Crystal & System & Theory & Remark & Energy change on adsorption of the intact molecule (negative if bound) [eV] \\
\hline
methylated amorphous SiO2 (a model of SiOCH), with 2.8 Si-CH3 and 1.4 OH per nm², carrying the product of O-H* + Ru(acac)2(CO)2 → O-Ru(acac)(CO)2* + Hacac & H2 adsorbed, 1.45 nm² cell & rev-vdW-DF2//r2SCAN+rVV10 & not checked against measurements; one patch of a glass that a learned potential made; the slab may have a lower form & -0.41 \\
clean NiAl (110) facet & tricarbonyl(2,3-dimethylbutadiene)ruthenium adsorbed, 0.92 nm² cell & RPBE//r2SCAN+rVV10 & not checked against measurements; the adsorbed molecule has a nearly broken bond & 0.85 \\
clean TiN (100) facet & H2 adsorbed on a full inhibitor layer of ethanethiol (bound by EtSH → C2H5S* + ½ H2; 5.0 per nm²), 1.78 nm² cell & rev-vdW-DF2//r2SCAN+rVV10 & r2SCAN+rVV10 missed its lab check on layers' densities and losses & -0.02 \\
AlN(0001), with NH2 on three in four of the top Al atoms and NH3 on the rest, carrying the product of Mo(PhEt)2 → Mo(PhEt)* + PhEt & H2 adsorbed, 1.00 nm² cell & optB88-vdW//r2SCAN+rVV10 & not checked against measurements; its electronic state is in doubt; the polar slab has an unscreened field; the precursor's own reaction is doubtful & -0.11 \\
OH-covered wurtzite CoO(0001) (5.7 bridging OH/nm²) as a model for the native oxide on Co & MoCl5 adsorbed on a full inhibitor layer of 3-hexyne (bound by hexyne + H* → C6H11*; 2.8 per nm²), 1.40 nm² cell & r2SCAN+rVV10 & not checked against measurements; the adsorbed precursor is ionized, so this holds only at about one per cell & -1.14 \\
bare Co(0001) surface & (1,3-cyclohexadiene)(p-cymene)ruthenium adsorbed, 1.47 nm² cell & optB88-vdW//r2SCAN+rVV10 & not checked against measurements; a lower, reacted state exists & -1.21 \\
W(110), with half a layer of O in threefold hollows (2×1) & bis(cyclopentadienyl)ruthenium adsorbed, 1.13 nm² cell & r2SCAN+rVV10 & not checked against measurements & -0.79 \\
amorphous HfO2 with 6.7 OH per nm² & tetrakis(dimethylamido)hafnium adsorbed on a full inhibitor layer of isopropanol (bound by iPrOH + OH* → C3H7O* + H2O; 5.0 per nm²), less one molecule per cell,, 1.19 nm² cell & r2SCAN+rVV10 & not checked against measurements; one patch of a glass that a learned potential made & -0.73 \\